DFT results

PrZrO2N (space group P2_1/c, monoclinic) by r²SCAN -> density 6.62 g/cc, energy above the convex hull of competing phases 25 meV/atom
K2Cu2ThS4 (space group C2/m, monoclinic) by r²SCAN -> density 4.50 g/cc, energy above the convex hull of competing phases 1 meV/atom, cohesive energy per atom 4.45 eV per atom